Calculated properties

## SiN(C(CH3)(NCH3))(CH3) adsorbed on Ru(0001)
rev-vdW-DF2 results
net Bader charge on the adsorbate: -0.02 e
work function change on adsorption (one adsorbate per 1.02 nm²): -1.31 eV
highest harmonic wavenumber of the adsorbate: 3031 cm-1